Calculated properties

Formula  Space group  Case  Method  Remark  Formation energy E_f [eV]
V7Ru  Im-3m  neutral V vacancy (next to 2 Ru and 6 V), 32-atom cell, Ru-rich  r2SCAN+SOC  doubtful: it includes the strain energy of another functional's geometry  2.9
Ta₂Sn₃Se₁₀  No. 2  neutral Ta vacancy, 30-atom host supercell, chemical potentials taken from the elemental phases  HSE06+D3(BJ)  doubtful: it includes the strain energy of another functional's geometry  4.3
ordered Hf₀.₇₅Zr₀.₂₅S₁.₂₅Se₀.₇₅  No. 156  neutral S-on-Se antisite (site 2 of 3), 36-atom host supercell, chemical potentials taken from the elemental phases  HSE06+D3(BJ)  doubtful: it includes the strain energy of another functional's geometry  -0.4
NiCN₂ (nickel carbodiimide)  No. 63  neutral Ni vacancy, 32-atom host supercell, chemical potentials taken from the elemental phases  DFT-HSE06  doubtful: it includes the strain energy of another functional's geometry  4.4
NbVI₆  No. 162  neutral Li in an interstitial position, 24-atom host supercell, chemical potentials taken from the elemental phases  DFT (LDA)  doubtful: it includes the strain energy of another functional's geometry  -1.5
Ca4RhAu3  R-3m  neutral Rh-on-Au antisite (14-fold site), 32-atom cell, from the pure elements  DFT-PBEsol  doubtful  0.9
Ag4Zn2Al  Cmmm  neutral Al vacancy, 28-atom cell, from the pure elements  PET-OMat-S (machine-learned potential)  doubtful  1.0
Ti5Co6Ni  C2/m  neutral Co-on-Ti antisite (site 1 of 3), 24-atom cell, from the pure elements  r2SCAN+rVV10  doubtful: it includes the strain energy of another functional's geometry  -0.2
AgCu6In  P-6m2  neutral Cu vacancy (site 1 of 2), 24-atom cell, from the pure elements  DFT-PBEsol  -  0.8
Hf₂Pt₉Bi  No. 123  neutral Pt vacancy (site 3 of 4), 24-atom host supercell, chemical potentials taken from the elemental phases  r2SCAN+SOC  doubtful: it includes the strain energy of another functional's geometry  2.0
Nb3Rh  Fm-3m  neutral Nb-on-Rh antisite, 32-atom cell, Nb-rich  DFT-r2SCAN  -  -0.4
TlCuHfSe₃  No. 63  neutral Hf self-interstitial, 36-atom host supercell, chemical potentials taken from the elemental phases  DFT-HSE06  doubtful: it includes the strain energy of another functional's geometry  2.1
MnNi6Zn  P4/mmm  neutral Ni vacancy (site 2 of 2), 32-atom cell, from the pure elements  optB88-vdW  doubtful: it includes the strain energy of another functional's geometry  1.4
ordered In₀.₂₅Al₀.₇₅As₀.₂₅Sb₀.₇₅  No. 6  neutral In vacancy, 32-atom host supercell, chemical potentials taken from the elemental phases  DFT-HSE06  doubtful: it includes the strain energy of another functional's geometry  2.8
MgCoB  No. 129  neutral Mg vacancy, 24-atom host supercell, chemical potentials taken from the elemental phases  r2SCAN+rVV10  -  1.7
Zr₅N₂  No. 2  neutral N vacancy, 28-atom simulation cell, N-rich chemical potentials  DFT-HSE06  doubtful: it includes the strain energy of another functional's geometry  4.0